| Formula | System | Method | Remark | Isotropic part of the ¹H hyperfine tensor [MHz] | Weakest principal hyperfine coupling to the hydrogen-1 nucleus [MHz] | Principal ¹H hyperfine coupling constant of intermediate magnitude [MHz] | Largest-magnitude principal value of the ¹H hyperfine tensor [MHz] |
|---|---|---|---|---|---|---|---|
| amorphous InGaZnO4 (cooled at 270 K/ps) | H atom (neighbours Zn at 1.72 Å (which has 3 O), Zn at 1.73 Å (3 O); nearest O at 2.54 and 2.77 Å) at an O vacancy holding one H (charge 0; as H on metal; the missing O was bonded to 1 In, 1 Ga and 2 Zn; nearest metals Ga at 1.8 Å, Zn at 1.9 Å, Zn at 2.2 Å, In at 2.4 Å and Zn at 3.4 Å) | HSE06 on r2SCAN geometries | not checked against measurements; a learned potential made the glass; it may ionize in a larger cell; this form is never the stable one in HSE06 | 97 | 93.0 | 95.0 | 104 |